compound  case  method  remark  ΔVL on adsorption with respect to the adsorbate-free substrate [eV]
hydroxylated anatase TiO2(001), with 4.7 terminal OH per nm²  intact adsorbed H2O2, coverage 0.78 per nm²  r2SCAN on r2SCAN+rVV10 geometries  the real surface's full reconstruction is left out  -0.07
amorphous Al2O3 with 7.2 OH per nm²  intact adsorbed Ti(OiPr)4, coverage 0.45 per nm²  r2SCAN on r2SCAN+rVV10 geometries  one small patch, and a learned potential made the glass; the surface is metastable, as it has a lower form; a bond of the surface opens  -0.65
monoclinic HfO2(001) after fluorination, with 7.6 F atoms/nm² in bridge sites  intact adsorbed CO2, 0.95 nm⁻² coverage  r2SCAN on r2SCAN+rVV10 geometries  one of several forms of this termination; the surface is metastable, as it has a lower form  -0.34
Si(100)-(2×1), with one OH and one H on each dimer, and every OH on the same side of the row  adsorbed product of the step O-H* + Sn(NMe2)4 → O-Sn(NMe2)3* + HNMe2, coverage 0.85 per nm²  r2SCAN on r2SCAN+rVV10 geometries  the surface is metastable, as it has a lower form; the product may have lower forms  -0.67